Computed values

r²SCAN gives an O atom (bonded to 1 In, 1 Ga and 1 Zn; 2.46 Å from the defect) at an O vacancy (charge +2; the missing O was bonded to 1 In, 1 Ga and 1 Zn; nearest metals Zn at 1.7 Å, In at 2.1 Å, Ga at 2.9 Å, Zn at 3.2 Å and Zn at 3.5 Å) in amorphous InGaZnO4 (cooled at 270 K/ps) (remark: such values missed their lab check; a learned potential made the glass; includes a lasting rearrangement of the glass) a C_Q(¹⁷O) of 5.58 MHz and a quadrupolar asymmetry parameter ηQ of 0.28.